PBEsol run on V5Mo (P-3m1), neutral V-on-Mo antisite, 36-atom cell finished: electronic DOS in a window of about ±0.4 eV centered on the Fermi energy = 1.427 states/eV per atom
PBEsol run on Pt6Cu5 (P1) finished: electronic DOS in a window of about ±0.4 eV centered on the Fermi energy = 0.756 states/eV per atom
PBEsol run on BaPdAlSi2 (I-4m2) finished: electronic DOS in a window of about ±0.4 eV centered on the Fermi energy = 0.280 states/eV per atom
PBEsol run on Pt3In2 (P63/mmc), substitutional Al impurity at the In site (AlIn) (site 1 of 3), sublattice concentration 1/16 (remark: doubtful) finished: electronic DOS in a window of about ±0.4 eV centered on the Fermi energy = 0.215 states/eV per atom
r²SCAN-L run on Pd6Ag2Cu3 (R-3m), substitutional Cd impurity at the Pd site (CdPd) (next to 3 Ag and 9 Pd), 5.56% Cd doping finished: electronic DOS in a window of about ±0.4 eV centered on the Fermi energy = 0.587 states/eV per atom
WC run on ScCoP (P31m) finished: electronic DOS in a window of about ±0.4 eV centered on the Fermi energy = 0.643 states/eV per atom, spin polarization around the Fermi energy = -7.72 %
EV93 run on Hf3Zr4Sc5Co2Bi4 (Amm2) finished: electronic DOS in a window of about ±0.4 eV centered on the Fermi energy = 0.829 states/eV per atom
r²SCAN+rVV10 run on CaRuFeP2 (I-4m2) finished: electronic DOS in a window of about ±0.4 eV centered on the Fermi energy = 0.390 states/eV per atom